initially bare rutile GeO2(110), after replacing 1.9 O per nm² by S, reaction O(surface) + H2S(g) → S(surface) + H2O(g), periodic surface cell, 1.07 nm² in area | HSE06//r²SCAN+rVV10 (remark: not checked against measurements; sensitive to the slab's thickness) | average reaction energy from zero to this coverage: 0.02 eV | coverage-averaged reaction energy, 0.9 nm⁻² → this coverage: 0.08 eV
F/ZrN(100) with 9.5 F atoms nm⁻² adsorbed on the originally clean surface, reaction HF(g) → F(surface) + 1/2 H2(g), periodic surface cell, 0.84 nm² in area | rev-vdW-DF2//r²SCAN+rVV10 (remark: not checked against measurements; a rebuilt layer, which a real surface needn't reach) | average reaction energy from zero to this coverage: -1.89 eV